Within HSE06+D3(BJ), Cr2CP2 (R-3m, No. 166) is found to have an average volume per atom of 10.2 A^3/atom. Within r²SCAN+SOC, La5LiS8 (I-4) is found to have a calculated Eg of 2.23 eV. Within WC, Al5As4Sb (R3m, No. 160) is found to have an average volume per atom of 24.5 A^3/atom. Mg2SrCs2S4 (C2/m, No. 12) was studied in HLE17 (remark: doubtful), where its reciprocal of the direction-averaged inverse hole effective mass equals 1.934 m_e. zinc-blende NiN (in the MnN lattice) was studied in PBEsol, where its net magnetization equals 0.00 μ_B/atom. Ta4Nb3 (P6/mmm) was studied in HSE06, where its average volume per atom equals 18.4 A^3/atom. Within r2SCAN, PtRhMo (I4mm, No. 107) is found to have an average volume per atom of 14.7 A^3/atom. Within r2SCAN, Ge3Te4 (R-3m, No. 166) (remark: doubtful: it includes the strain energy of another functional's geometry) is found to have an enthalpy of formation of -0.01 eV/atom. Within HSE06+BSE, FeCs2F5 (P4/mmm, No. 123) is found to have a binding energy E_bind of the lowest momentum-direct exciton of 2.132 eV, a lowest optically allowed excitonic transition energy of 3.651 eV and a refractive index at 589 nm including excitonic effects of 1.506. Within MACE-MPA-0 (machine-learned potential), Nb2W2CN3 (Amm2, No. 38) (remark: without LO-TO splitting) is found to have a highest-frequency Γ mode without LO–TO splitting of 484 cm^-1. Within MACE-MPA-0 (machine-learned potential), Ta2CoAl3 (R-3m) is found to have a C44 of 104.0 GPa, a Poisson's ratio νH in the Hill approximation of 0.259, a longitudinal wave speed cL in a polycrystal of 5.812 km/s, a transverse sound velocity vt of the polycrystalline aggregate of 3.313 km/s and a θD from the mean sound velocity of 446.4 K. Within HSE06, PdLaGe2Si (I4mm, No. 107) ((100) in-plane biaxial strain of +2%, no out-of-plane cell relaxation) is found to have a calculated Eg of 0.00 eV.